Relaxed structures from a DFT study of Ni(iPr-dad)2 adsorbed on Ni/Si-terminated NiSi(111) precovered with 3.9 I per nm²

They can include metastable forms and reference structures, such as a clean host or a free molecule. Learned potentials proposed many of the starting structures, and made any amorphous part.

A slab (I6Ni56Si64), relaxed in rev-vdW-DF2 with the first 68 atoms held:
126
Lattice="12.7812 0 0 -2.3901 12.0786 0 0 0 25" pbc="T T F"
Si 12.391 1.375 6
Si 5.402 4.395 6
Si 11.195 7.415 6
Si 4.207 10.434 6
Ni 7.761 0.351 6.214
Ni 0.773 3.371 6.214
Ni 6.566 6.391 6.214
Ni -0.422 9.41 6.214
Si 2.795 2.331 6.349
Si 8.588 5.351 6.349
Si 1.6 8.37 6.349
Si 7.393 11.39 6.349
Si 8.068 2.721 6.425
Si 1.08 5.741 6.425
Si 6.873 8.76 6.425
Si -0.115 11.78 6.425
Ni 10.09 1.681 6.56
Ni 3.102 4.701 6.56
Ni 8.895 7.721 6.56
Ni 1.907 10.74 6.56
Si 5.46 0.657 6.774
Si 11.253 3.677 6.774
Si 4.265 6.697 6.774
Si 10.058 9.716 6.774
Ni 4.741 2.824 7.511
Ni 10.534 5.844 7.511
Ni 3.546 8.863 7.511
Ni 9.339 11.883 7.511
Ni 1.213 1.257 7.78
Ni 7.007 4.277 7.78
Ni 0.018 7.296 7.78
Ni 5.811 10.316 7.78
Si 7.483 0.404 8.517
Si 0.494 3.424 8.517
Si 6.288 6.443 8.517
Si -0.701 9.463 8.517
Ni 8.646 2.4 8.731
Ni 1.658 5.42 8.731
Ni 7.451 8.439 8.731
Ni 0.463 11.459 8.731
Si 10.668 1.36 8.866
Si 3.16 1.75 8.942
Si 3.68 4.379 8.866
Si 8.953 4.77 8.942
Si 9.473 7.399 8.866
Si 1.965 7.789 8.942
Si 2.485 10.419 8.866
Si 7.758 10.809 8.942
Ni 5.182 0.71 9.077
Ni 10.975 3.73 9.077
Ni 3.987 6.749 9.077
Ni 9.78 9.769 9.077
Si 6.345 2.706 9.291
Si -0.643 5.725 9.291
Si 5.15 8.745 9.291
Si -1.838 11.765 9.291
Ni -0.167 1.853 10.028
Ni 5.627 4.873 10.028
Ni -1.362 7.892 10.028
Ni 4.432 10.912 10.028
Ni 9.087 0.286 10.296
Ni 2.099 3.305 10.296
Ni 7.892 6.325 10.296
Ni 0.903 9.345 10.296
Si 8.368 2.453 11.033
Si 1.38 5.472 11.033
Si 7.173 8.492 11.033
Si 0.185 11.512 11.033
Ni 3.734 1.444 11.244
Ni 9.542 4.471 11.233
Ni 2.542 7.479 11.221
Ni 8.322 10.492 11.233
Si 5.766 0.39 11.404
Si 11.551 3.399 11.417
Si 4.04 3.811 11.434
Si 4.561 6.411 11.418
Si 9.843 6.825 11.424
Si 10.363 9.441 11.404
Si 2.848 9.846 11.442
Si 11.023 0.793 11.454
Ni 6.08 2.763 11.622
Ni -0.908 5.779 11.627
Ni 4.848 8.765 11.564
Ni -2.139 11.79 11.56
Si 1.419 1.725 11.806
Si 7.246 4.749 11.788
Si 0.261 7.765 11.79
Si 6.021 10.778 11.81
Ni 7.684 0.907 12.618
Ni 0.689 3.932 12.618
Ni 6.499 6.942 12.588
Ni -0.484 9.959 12.591
Ni 9.921 2.363 12.843
Ni 8.76 8.378 12.791
Ni 1.76 11.397 12.782
Ni 2.949 5.387 12.854
Si 3.403 1.346 13.606
Ni 4.502 3.469 13.644
Si 9.217 4.443 13.592
Si 2.277 7.478 13.594
Si 8.037 10.415 13.607
Ni 11.528 0.445 13.671
Ni 10.282 6.513 13.651
Ni 3.332 9.534 13.675
Si -1.697 11.424 13.944
Ni 1.068 1.628 14.025
Si 6.295 2.208 14.029
Si 11.857 2.793 14.001
Ni 6.835 4.672 13.988
Si -0.706 5.239 14.036
Si 4.88 5.89 14.006
Ni -0.137 7.694 13.988
Si 5.271 8.409 13.951
Si 10.666 8.897 13.992
Ni 5.682 10.687 14.031
Si 3.671 11.847 13.996
Si 9.348 0.563 14.177
Si 2.34 3.588 14.177
Si 8.089 6.679 14.264
Si 1.12 9.699 14.265
I 7.171 3.416 16.257
I 0.183 6.444 16.256
I 6.316 11.89 16.546
I 1.742 2.849 16.557
I 7.851 7.445 16.647
I 0.83 10.477 16.642

A slab (I6Ni56Si64), relaxed in rev-vdW-DF2 with the first 68 atoms held:
126
Lattice="12.7812 0 0 -2.3901 12.0786 0 0 0 25" pbc="T T F"
Si 12.391 1.375 6
Si 5.402 4.395 6
Si 11.195 7.415 6
Si 4.207 10.434 6
Ni 7.761 0.351 6.214
Ni 0.773 3.371 6.214
Ni 6.566 6.391 6.214
Ni -0.422 9.41 6.214
Si 2.795 2.331 6.349
Si 8.588 5.351 6.349
Si 1.6 8.37 6.349
Si 7.393 11.39 6.349
Si 8.068 2.721 6.425
Si 1.08 5.741 6.425
Si 6.873 8.76 6.425
Si -0.115 11.78 6.425
Ni 10.09 1.681 6.56
Ni 3.102 4.701 6.56
Ni 8.895 7.721 6.56
Ni 1.907 10.74 6.56
Si 5.46 0.657 6.774
Si 11.253 3.677 6.774
Si 4.265 6.697 6.774
Si 10.058 9.716 6.774
Ni 4.741 2.824 7.511
Ni 10.534 5.844 7.511
Ni 3.546 8.863 7.511
Ni 9.339 11.883 7.511
Ni 1.213 1.257 7.78
Ni 7.007 4.277 7.78
Ni 0.018 7.296 7.78
Ni 5.811 10.316 7.78
Si 7.483 0.404 8.517
Si 0.494 3.424 8.517
Si 6.288 6.443 8.517
Si -0.701 9.463 8.517
Ni 8.646 2.4 8.731
Ni 1.658 5.42 8.731
Ni 7.451 8.439 8.731
Ni 0.463 11.459 8.731
Si 10.668 1.36 8.866
Si 3.16 1.75 8.942
Si 3.68 4.379 8.866
Si 8.953 4.77 8.942
Si 9.473 7.399 8.866
Si 1.965 7.789 8.942
Si 2.485 10.419 8.866
Si 7.758 10.809 8.942
Ni 5.182 0.71 9.077
Ni 10.975 3.73 9.077
Ni 3.987 6.749 9.077
Ni 9.78 9.769 9.077
Si 6.345 2.706 9.291
Si -0.643 5.725 9.291
Si 5.15 8.745 9.291
Si -1.838 11.765 9.291
Ni -0.167 1.853 10.028
Ni 5.627 4.873 10.028
Ni -1.362 7.892 10.028
Ni 4.432 10.912 10.028
Ni 9.087 0.286 10.296
Ni 2.099 3.305 10.296
Ni 7.892 6.325 10.296
Ni 0.903 9.345 10.296
Si 8.368 2.453 11.033
Si 1.38 5.472 11.033
Si 7.173 8.492 11.033
Si 0.185 11.512 11.033
Ni 9.509 4.455 11.237
Ni 8.337 10.501 11.203
Ni 3.73 1.44 11.251
Ni 2.542 7.493 11.281
Si 5.758 0.373 11.433
Si 11.548 3.397 11.407
Si 4.045 3.804 11.44
Si 4.568 6.422 11.414
Si 10.353 9.435 11.407
Si 2.85 9.854 11.404
Si 11.031 0.787 11.462
Ni 6.043 2.712 11.537
Si 9.828 6.833 11.461
Ni -0.941 5.752 11.569
Ni 4.887 8.797 11.616
Ni -2.128 11.797 11.574
Si 1.443 1.711 11.771
Si 7.202 4.751 11.825
Si 0.233 7.754 11.78
Si 6.056 10.789 11.787
Ni 0.711 3.906 12.575
Ni 6.487 6.965 12.628
Ni -0.497 9.951 12.575
Ni 7.63 0.909 12.738
Ni 9.945 2.358 12.804
Ni 2.946 5.339 12.807
Ni 8.747 8.434 12.841
Ni 1.77 11.39 12.832
Ni 4.547 3.453 13.649
Si 9.233 4.412 13.611
Ni 3.283 9.444 13.6
Si 8.07 10.516 13.572
Ni 11.526 0.498 13.688
Si 3.398 1.349 13.651
Ni 10.339 6.513 13.677
Si 2.162 7.351 13.654
Si 6.61 2.563 13.857
Ni 1.057 1.625 13.951
Si 11.88 2.855 14.002
Si -0.52 5.369 13.952
Si 4.843 5.816 13.992
Ni -0.156 7.655 13.973
Si 5.117 8.269 14.039
Si 10.682 8.9 14.003
Ni 5.686 10.67 13.98
Si -1.716 11.432 13.959
Ni 6.881 4.766 14.069
Si 3.658 11.74 14.087
Si 2.339 3.58 14.225
Si 8.175 6.676 14.184
Si 1.12 9.619 14.199
Si 9.322 0.634 14.29
I 5.968 9.481 16.278
I 5.519 0.581 16.436
I 7.534 5.88 16.548
I 0.498 9.585 16.626
I 9.425 1.362 16.687
I 1.88 3.945 16.657

A slab (I6Ni56Si64), relaxed in rev-vdW-DF2 with the first 68 atoms held:
126
Lattice="12.7812 0 0 -2.3901 12.0786 0 0 0 25" pbc="T T F"
Si 12.391 1.375 6
Si 5.402 4.395 6
Si 11.195 7.415 6
Si 4.207 10.434 6
Ni 7.761 0.351 6.214
Ni 0.773 3.371 6.214
Ni 6.566 6.391 6.214
Ni -0.422 9.41 6.214
Si 2.795 2.331 6.349
Si 8.588 5.351 6.349
Si 1.6 8.37 6.349
Si 7.393 11.39 6.349
Si 8.068 2.721 6.425
Si 1.08 5.741 6.425
Si 6.873 8.76 6.425
Si -0.115 11.78 6.425
Ni 10.09 1.681 6.56
Ni 3.102 4.701 6.56
Ni 8.895 7.721 6.56
Ni 1.907 10.74 6.56
Si 5.46 0.657 6.774
Si 11.253 3.677 6.774
Si 4.265 6.697 6.774
Si 10.058 9.716 6.774
Ni 4.741 2.824 7.511
Ni 10.534 5.844 7.511
Ni 3.546 8.863 7.511
Ni 9.339 11.883 7.511
Ni 1.213 1.257 7.78
Ni 7.007 4.277 7.78
Ni 0.018 7.296 7.78
Ni 5.811 10.316 7.78
Si 7.483 0.404 8.517
Si 0.494 3.424 8.517
Si 6.288 6.443 8.517
Si -0.701 9.463 8.517
Ni 8.646 2.4 8.731
Ni 1.658 5.42 8.731
Ni 7.451 8.439 8.731
Ni 0.463 11.459 8.731
Si 10.668 1.36 8.866
Si 3.16 1.75 8.942
Si 3.68 4.379 8.866
Si 8.953 4.77 8.942
Si 9.473 7.399 8.866
Si 1.965 7.789 8.942
Si 2.485 10.419 8.866
Si 7.758 10.809 8.942
Ni 5.182 0.71 9.077
Ni 10.975 3.73 9.077
Ni 3.987 6.749 9.077
Ni 9.78 9.769 9.077
Si 6.345 2.706 9.291
Si -0.643 5.725 9.291
Si 5.15 8.745 9.291
Si -1.838 11.765 9.291
Ni -0.167 1.853 10.028
Ni 5.627 4.873 10.028
Ni -1.362 7.892 10.028
Ni 4.432 10.912 10.028
Ni 9.087 0.286 10.296
Ni 2.099 3.305 10.296
Ni 7.892 6.325 10.296
Ni 0.903 9.345 10.296
Si 8.368 2.453 11.033
Si 1.38 5.472 11.033
Si 7.173 8.492 11.033
Si 0.185 11.512 11.033
Ni 9.508 4.455 11.237
Ni 8.337 10.501 11.203
Ni 3.731 1.44 11.251
Ni 2.542 7.494 11.281
Si 5.759 0.373 11.432
Si 11.548 3.398 11.407
Si 4.045 3.804 11.44
Si 4.568 6.422 11.413
Si 10.353 9.435 11.407
Si 2.85 9.854 11.405
Si 11.03 0.787 11.463
Ni 6.044 2.711 11.537
Si 9.827 6.833 11.462
Ni -0.942 5.752 11.569
Ni 4.887 8.796 11.616
Ni -2.128 11.797 11.574
Si 1.443 1.711 11.772
Si 7.202 4.751 11.825
Si 0.233 7.754 11.781
Si 6.055 10.789 11.787
Ni 0.711 3.907 12.575
Ni 6.487 6.965 12.629
Ni -0.498 9.951 12.575
Ni 7.629 0.909 12.738
Ni 9.945 2.359 12.805
Ni 2.946 5.338 12.807
Ni 8.746 8.435 12.841
Ni 1.771 11.392 12.833
Si 3.399 1.351 13.65
Si 9.233 4.412 13.612
Ni 3.283 9.445 13.601
Si 8.069 10.517 13.572
Ni 11.526 0.5 13.689
Ni 4.547 3.453 13.651
Ni 10.339 6.513 13.679
Si 2.163 7.351 13.654
Si 6.609 2.565 13.855
Ni 1.059 1.626 13.952
Si 11.881 2.857 14.004
Si -0.52 5.369 13.952
Si 4.842 5.816 13.99
Ni -0.156 7.656 13.974
Si 5.117 8.27 14.04
Si 10.682 8.902 14.005
Ni 5.685 10.67 13.979
Si -1.716 11.432 13.959
Ni 6.881 4.768 14.068
Si 3.657 11.744 14.089
Si 2.339 3.581 14.226
Si 8.174 6.676 14.186
Si 1.12 9.618 14.197
Si 9.322 0.635 14.291
I 5.971 9.482 16.276
I 5.513 0.563 16.442
I 7.524 5.876 16.547
I 0.494 9.577 16.623
I 9.423 1.36 16.689
I 1.877 3.951 16.656

A slab (I6Ni56Si64), relaxed in rev-vdW-DF2 with the first 68 atoms held:
126
Lattice="12.7812 0 0 -2.3901 12.0786 0 0 0 25" pbc="T T F"
Si 12.391 1.375 6
Si 5.402 4.395 6
Si 11.195 7.415 6
Si 4.207 10.434 6
Ni 7.761 0.351 6.214
Ni 0.773 3.371 6.214
Ni 6.566 6.391 6.214
Ni -0.422 9.41 6.214
Si 2.795 2.331 6.349
Si 8.588 5.351 6.349
Si 1.6 8.37 6.349
Si 7.393 11.39 6.349
Si 8.068 2.721 6.425
Si 1.08 5.741 6.425
Si 6.873 8.76 6.425
Si -0.115 11.78 6.425
Ni 10.09 1.681 6.56
Ni 3.102 4.701 6.56
Ni 8.895 7.721 6.56
Ni 1.907 10.74 6.56
Si 5.46 0.657 6.774
Si 11.253 3.677 6.774
Si 4.265 6.697 6.774
Si 10.058 9.716 6.774
Ni 4.741 2.824 7.511
Ni 10.534 5.844 7.511
Ni 3.546 8.863 7.511
Ni 9.339 11.883 7.511
Ni 1.213 1.257 7.78
Ni 7.007 4.277 7.78
Ni 0.018 7.296 7.78
Ni 5.811 10.316 7.78
Si 7.483 0.404 8.517
Si 0.494 3.424 8.517
Si 6.288 6.443 8.517
Si -0.701 9.463 8.517
Ni 8.646 2.4 8.731
Ni 1.658 5.42 8.731
Ni 7.451 8.439 8.731
Ni 0.463 11.459 8.731
Si 10.668 1.36 8.866
Si 3.16 1.75 8.942
Si 3.68 4.379 8.866
Si 8.953 4.77 8.942
Si 9.473 7.399 8.866
Si 1.965 7.789 8.942
Si 2.485 10.419 8.866
Si 7.758 10.809 8.942
Ni 5.182 0.71 9.077
Ni 10.975 3.73 9.077
Ni 3.987 6.749 9.077
Ni 9.78 9.769 9.077
Si 6.345 2.706 9.291
Si -0.643 5.725 9.291
Si 5.15 8.745 9.291
Si -1.838 11.765 9.291
Ni -0.167 1.853 10.028
Ni 5.627 4.873 10.028
Ni -1.362 7.892 10.028
Ni 4.432 10.912 10.028
Ni 9.087 0.286 10.296
Ni 2.099 3.305 10.296
Ni 7.892 6.325 10.296
Ni 0.903 9.345 10.296
Si 8.368 2.453 11.033
Si 1.38 5.472 11.033
Si 7.173 8.492 11.033
Si 0.185 11.512 11.033
Ni 9.535 4.458 11.208
Ni 8.323 10.495 11.239
Ni 3.737 1.454 11.253
Ni 2.527 7.486 11.268
Si 5.765 0.39 11.405
Si 11.023 0.8 11.447
Si 11.551 3.396 11.431
Si 4.048 3.808 11.423
Si 4.559 6.416 11.41
Si 10.361 9.438 11.409
Si 2.846 9.85 11.44
Si 9.839 6.821 11.461
Ni 6.09 2.761 11.615
Ni -0.941 5.747 11.556
Ni 4.853 8.763 11.559
Ni -2.127 11.801 11.576
Si 1.438 1.724 11.77
Si 7.256 4.746 11.791
Si 0.232 7.756 11.781
Si 6.013 10.783 11.815
Ni 7.683 0.911 12.62
Ni 6.502 6.937 12.596
Ni -0.488 9.967 12.584
Ni 0.631 3.928 12.737
Ni 2.946 5.354 12.816
Ni 8.758 8.38 12.8
Ni 1.755 11.406 12.797
Ni 9.949 2.381 12.866
Ni 11.522 0.417 13.643
Si 3.365 1.354 13.634
Ni 4.491 3.458 13.62
Si 9.287 4.48 13.574
Si 8.014 10.402 13.606
Ni 10.353 6.547 13.701
Si 2.196 7.412 13.659
Ni 3.334 9.49 13.652
Si -0.395 5.578 13.888
Si 5.288 8.405 13.943
Ni 1.047 1.603 13.95
Si 6.274 2.196 14.026
Ni 6.854 4.678 13.985
Si 4.867 5.856 13.973
Ni -0.131 7.789 13.977
Si 10.66 8.919 14.014
Ni 5.671 10.684 14.039
Si -1.71 11.418 13.965
Si 3.67 11.828 13.979
Si 11.83 2.712 14.144
Si 9.354 0.568 14.171
Si 1.148 9.706 14.242
Si 2.324 3.588 14.27
Si 8.12 6.673 14.271
I 7.13 3.406 16.231
I 6.293 11.874 16.524
I 11.37 3.366 16.561
I 2.479 4.134 16.698
I 7.826 7.418 16.652
I 0.727 10.135 16.67

A slab (C16H32I6N4Ni57Si64, net moment 0.4 μB), relaxed in rev-vdW-DF2 with the first 68 atoms held:
179
Lattice="12.7812 0 0 -2.3901 12.0786 0 0 0 30" pbc="T T F"
Si 12.391 1.375 6
Si 5.402 4.395 6
Si 11.195 7.415 6
Si 4.207 10.434 6
Ni 7.761 0.351 6.214
Ni 0.773 3.371 6.214
Ni 6.566 6.391 6.214
Ni -0.422 9.41 6.214
Si 2.795 2.331 6.349
Si 8.588 5.351 6.349
Si 1.6 8.37 6.349
Si 7.393 11.39 6.349
Si 8.068 2.721 6.425
Si 1.08 5.741 6.425
Si 6.873 8.76 6.425
Si -0.115 11.78 6.425
Ni 10.09 1.681 6.56
Ni 3.102 4.701 6.56
Ni 8.895 7.721 6.56
Ni 1.907 10.74 6.56
Si 5.46 0.657 6.774
Si 11.253 3.677 6.774
Si 4.265 6.697 6.774
Si 10.058 9.716 6.774
Ni 4.741 2.824 7.511
Ni 10.534 5.844 7.511
Ni 3.546 8.863 7.511
Ni 9.339 11.883 7.511
Ni 1.213 1.257 7.78
Ni 7.007 4.277 7.78
Ni 0.018 7.296 7.78
Ni 5.811 10.316 7.78
Si 7.483 0.404 8.517
Si 0.494 3.424 8.517
Si 6.288 6.443 8.517
Si -0.701 9.463 8.517
Ni 8.646 2.4 8.731
Ni 1.658 5.42 8.731
Ni 7.451 8.439 8.731
Ni 0.463 11.459 8.731
Si 10.668 1.36 8.866
Si 3.16 1.75 8.942
Si 3.68 4.379 8.866
Si 8.953 4.77 8.942
Si 9.473 7.399 8.866
Si 1.965 7.789 8.942
Si 2.485 10.419 8.866
Si 7.758 10.809 8.942
Ni 5.182 0.71 9.077
Ni 10.975 3.73 9.077
Ni 3.987 6.749 9.077
Ni 9.78 9.769 9.077
Si 6.345 2.706 9.291
Si -0.643 5.725 9.291
Si 5.15 8.745 9.291
Si -1.838 11.765 9.291
Ni -0.167 1.853 10.028
Ni 5.627 4.873 10.028
Ni -1.362 7.892 10.028
Ni 4.432 10.912 10.028
Ni 9.087 0.286 10.296
Ni 2.099 3.305 10.296
Ni 7.892 6.325 10.296
Ni 0.903 9.345 10.296
Si 8.368 2.453 11.033
Si 1.38 5.472 11.033
Si 7.173 8.492 11.033
Si 0.185 11.512 11.033
Ni 3.76 1.457 11.214
Ni 9.538 4.455 11.211
Ni 2.506 7.496 11.301
Ni 8.341 10.499 11.267
Si 5.785 0.405 11.381
Si 11.54 3.379 11.431
Si 4.046 3.815 11.422
Si 4.541 6.421 11.407
Si 9.839 6.819 11.434
Si 10.373 9.444 11.398
Si 2.842 9.854 11.425
Si 11.045 0.772 11.471
Ni -0.953 5.735 11.54
Ni 6.091 2.768 11.612
Ni 4.846 8.77 11.562
Ni -2.087 11.798 11.608
Si 1.463 1.721 11.732
Si 7.264 4.742 11.782
Si 6.025 10.775 11.802
Si 0.203 7.768 11.852
Ni 7.707 0.899 12.614
Ni 6.487 6.925 12.571
Ni -0.485 9.97 12.631
Ni 0.616 3.941 12.711
Ni 2.935 5.362 12.822
Ni 8.735 8.34 12.787
Ni 1.756 11.416 12.76
Ni 9.964 2.336 12.878
Si 3.412 1.392 13.552
Ni 4.492 3.479 13.622
Si 9.263 4.43 13.58
Ni 3.281 9.477 13.645
Si 7.992 10.346 13.624
Ni 11.585 0.333 13.705
Ni 10.318 6.509 13.671
Si 2.172 7.422 13.695
Si -0.398 5.604 13.837
Ni 1.044 1.582 13.878
Si 5.236 8.377 13.945
Si 3.685 11.819 13.901
Si 6.273 2.194 14.003
Ni 6.838 4.622 13.964
Si 4.868 5.857 13.969
Si 10.609 8.913 13.96
Ni 5.66 10.655 14.022
Si 11.844 2.661 14.143
Ni -0.127 7.828 14.124
Si 9.393 0.513 14.162
Si 2.303 3.551 14.206
Si 8.086 6.624 14.239
Si -1.618 11.311 14.195
Si 1.115 9.822 14.32
H 2.16 0.435 15.748
H 2.764 11.42 15.843
N 0.795 10.663 15.858
C -0.428 11.422 15.896
I 7.088 3.355 16.261
I 6.208 11.825 16.532
I 11.335 3.343 16.574
I 7.486 7.298 16.61
C 1.981 11.152 16.603
H 3.896 1.204 16.718
I 2.452 4.008 16.681
I -0.969 7.83 16.772
H 2.763 9.132 16.831
H 0.235 0.078 16.884
C -1.373 11.39 17.019
C 4.139 0.359 17.38
C 2.6 10.036 17.44
H 8.743 9.979 17.574
H 3.574 10.357 17.842
H 5.068 0.626 17.906
H 3.332 0.257 18.118
H 11.4 0.42 18.094
H 1.074 6.616 18.12
N -1.438 10.66 18.085
H 1.937 9.769 18.282
C 9.086 9.817 18.605
H 9.47 8.791 18.68
Ni -0.283 9.309 18.753
C 11.967 0.177 19.004
C 10.152 10.84 18.98
H -0.037 0.946 19.137
H 3.038 5.555 19.096
C 1.147 6.603 19.216
H 3.207 7.318 19.244
H 0.638 4.498 19.309
H 8.217 9.917 19.274
H -0.765 5.587 19.429
C 2.626 6.448 19.586
C 0.284 5.45 19.732
N 0.606 7.9 19.684
H 1.974 0.149 19.763
H 11.263 0.252 19.846
H 10.52 10.589 19.983
H 2.097 12.072 20.137
N 0.124 10.325 20.369
H 2.777 6.329 20.67
C -0.001 11.764 20.669
H 0.327 5.384 20.831
C 3.78 0.284 20.923
H 3.72 1.382 20.949
C 0.82 8.203 20.955
C 0.525 9.523 21.342
H 1.266 7.489 21.651
H -1.927 11.62 21.718
C -0.935 12.073 21.846
H 1.324 1.083 21.933
H 1.788 12.017 21.89
H 0.68 9.874 22.366
H -0.514 11.715 22.797

A slab (C16H32I6N4Ni57Si64), relaxed in rev-vdW-DF2 with the first 68 atoms held:
179
Lattice="12.7812 0 0 -2.3901 12.0786 0 0 0 30" pbc="T T F"
Si 12.391 1.375 6
Si 5.402 4.395 6
Si 11.195 7.415 6
Si 4.207 10.434 6
Ni 7.761 0.351 6.214
Ni 0.773 3.371 6.214
Ni 6.566 6.391 6.214
Ni -0.422 9.41 6.214
Si 2.795 2.331 6.349
Si 8.588 5.351 6.349
Si 1.6 8.37 6.349
Si 7.393 11.39 6.349
Si 8.068 2.721 6.425
Si 1.08 5.741 6.425
Si 6.873 8.76 6.425
Si -0.115 11.78 6.425
Ni 10.09 1.681 6.56
Ni 3.102 4.701 6.56
Ni 8.895 7.721 6.56
Ni 1.907 10.74 6.56
Si 5.46 0.657 6.774
Si 11.253 3.677 6.774
Si 4.265 6.697 6.774
Si 10.058 9.716 6.774
Ni 4.741 2.824 7.511
Ni 10.534 5.844 7.511
Ni 3.546 8.863 7.511
Ni 9.339 11.883 7.511
Ni 1.213 1.257 7.78
Ni 7.007 4.277 7.78
Ni 0.018 7.296 7.78
Ni 5.811 10.316 7.78
Si 7.483 0.404 8.517
Si 0.494 3.424 8.517
Si 6.288 6.443 8.517
Si -0.701 9.463 8.517
Ni 8.646 2.4 8.731
Ni 1.658 5.42 8.731
Ni 7.451 8.439 8.731
Ni 0.463 11.459 8.731
Si 10.668 1.36 8.866
Si 3.16 1.75 8.942
Si 3.68 4.379 8.866
Si 8.953 4.77 8.942
Si 9.473 7.399 8.866
Si 1.965 7.789 8.942
Si 2.485 10.419 8.866
Si 7.758 10.809 8.942
Ni 5.182 0.71 9.077
Ni 10.975 3.73 9.077
Ni 3.987 6.749 9.077
Ni 9.78 9.769 9.077
Si 6.345 2.706 9.291
Si -0.643 5.725 9.291
Si 5.15 8.745 9.291
Si -1.838 11.765 9.291
Ni -0.167 1.853 10.028
Ni 5.627 4.873 10.028
Ni -1.362 7.892 10.028
Ni 4.432 10.912 10.028
Ni 9.087 0.286 10.296
Ni 2.099 3.305 10.296
Ni 7.892 6.325 10.296
Ni 0.903 9.345 10.296
Si 8.368 2.453 11.033
Si 1.38 5.472 11.033
Si 7.173 8.492 11.033
Si 0.185 11.512 11.033
Ni 9.51 4.458 11.245
Ni 8.331 10.506 11.213
Ni 3.729 1.442 11.257
Ni 2.542 7.487 11.266
Si 5.763 0.377 11.424
Si 11.55 3.392 11.418
Si 4.048 3.804 11.437
Si 4.569 6.421 11.411
Si 10.347 9.441 11.399
Si 2.851 9.854 11.399
Si 11.027 0.79 11.467
Ni 6.047 2.715 11.538
Si 9.824 6.835 11.456
Ni -0.948 5.746 11.561
Ni 4.883 8.791 11.601
Ni -2.128 11.806 11.585
Si 1.442 1.715 11.772
Si 7.205 4.748 11.821
Si 0.23 7.751 11.8
Si 6.048 10.793 11.805
Ni 0.713 3.908 12.581
Ni 6.488 6.967 12.626
Ni -0.499 9.951 12.565
Ni 7.626 0.912 12.732
Ni 9.946 2.362 12.806
Ni 2.949 5.333 12.802
Ni 8.741 8.432 12.845
Ni 1.779 11.405 12.828
Ni 4.541 3.456 13.647
Si 9.225 4.403 13.623
Si 2.19 7.348 13.633
Ni 3.308 9.452 13.591
Si 8.045 10.514 13.583
Ni 11.517 0.494 13.703
Si 3.41 1.354 13.663
Ni 10.332 6.508 13.672
Si 6.577 2.541 13.867
Si -0.519 5.375 13.934
Ni 1.06 1.62 13.956
Si 11.888 2.852 14.027
Si 4.841 5.827 13.988
Ni -0.14 7.665 14.019
Si 5.151 8.296 14.026
Si 10.68 8.897 13.981
Ni 5.675 10.694 14.007
Si -1.716 11.429 13.955
Ni 6.871 4.756 14.055
Si 1.152 9.614 14.13
Si 3.638 11.76 14.127
Si 2.338 3.572 14.234
Si 8.167 6.662 14.185
Si 9.311 0.664 14.297
I 5.972 9.529 16.326
I 5.338 0.335 16.546
I 0.393 9.117 16.5
H 9.138 11.404 16.545
I 7.418 5.892 16.556
I 9.156 1.554 16.669
I 2.12 4.082 16.705
H 11.094 6.639 16.858
H -0.726 5.154 17.09
H 9.887 9.883 17.098
H -1.356 11.871 17.089
C 9.565 10.887 17.417
C 11.29 5.802 17.544
H 10.364 5.215 17.644
H 12.275 1.58 17.655
C -2.039 11.695 17.946
H 8.764 10.774 18.158
C -0.066 0.993 18.475
H 2.725 0.262 18.798
H -0.027 6.795 18.756
H 0.797 1.552 18.863
C -1.002 6.306 18.903
N -1.234 10.919 18.922
H 2.136 7.671 19.094
C -0.018 11.38 19.186
H 11.962 0.912 19.274
N 10.873 7.355 19.417
H -0.055 4.457 19.511
H 9.252 5.995 19.596
C 9.623 7.017 19.705
Ni -1.557 9.2 19.651
H 6.911 10.235 19.684
C -0.828 5.143 19.888
C 0.816 10.485 19.884
H 11.02 4.568 19.992
C 2.34 7.945 20.14
C 8.809 8.081 20.141
H 3.051 8.786 20.134
H 1.855 10.718 20.129
N 9.433 9.249 20.212
N 0.252 9.317 20.173
H 9.156 11.288 20.235
H 7.759 7.953 20.41
H 2.831 7.092 20.631
C 7.255 10.421 20.713
C 8.781 10.426 20.804
H -0.529 5.493 20.887
H 0.414 7.405 20.922
C 1.048 8.3 20.884
H 6.875 11.405 21.024
H 6.803 9.669 21.377
C 9.269 10.585 22.249
C 1.313 8.743 22.326
H 10.367 10.625 22.28
H 1.961 9.631 22.352
H 8.87 11.512 22.686
H 0.37 8.987 22.835
H 1.813 7.937 22.884
H 8.934 9.734 22.862
